Computed values

According to DFT-r2SCAN, YNbN2 (R-3m) has a shear modulus of 150 GPa and a Young's modulus of 374 GPa.
According to DFT-r2SCAN, Mg7OsBe8Si16P32 (P1) has a shear modulus of 44 GPa and a Young's modulus of 114 GPa.